transition-state theory on optB88-vdW//r²SCAN+rVV10 (no better than guessing on published processes) gives the initial uptake of GeCl4 with no inhibitor on bare Si(100), with buckled dimers (p(2×2)) versus dried amorphous SiO2, with strained, exposed Si and 1.4 free OH per nm² (precursor at 10 Pa) (remark: r2SCAN+rVV10 missed its lab check on sticking probabilities; first steps on ideal surfaces, not a film's selectivity; one patch of a glass that a learned potential made; the limits are for a further step that takes 1 s or no time; the slab has a lower form; this approach missed its lab check on selectivity; uptake on bare Si may be too low) a lower limit of log10 of the uptake-rate selectivity for bare Si over dried SiO2 at 400 °C of 3.2, a lower limit of log10 of the uptake-rate selectivity for bare Si over dried SiO2 at 500 °C of 3.0, a lower limit of log10 of the uptake-rate selectivity for bare Si over dried SiO2 at 600 °C of 2.7, a high end of the range of log10 uptake rate ratios for bare Si over dried SiO2 at 400 °C of 6.8, a high end of the range of log10 uptake rate ratios for bare Si over dried SiO2 at 500 °C of 6.1 and a high end of the range of log10 uptake rate ratios for bare Si over dried SiO2 at 600 °C of 5.5.